compound  space group  method  energy difference ΔE with respect to the P2/c phase [meV atom⁻¹]
fergusonite O₄TaY  C2/c  r2SCAN meta-GGA  4.43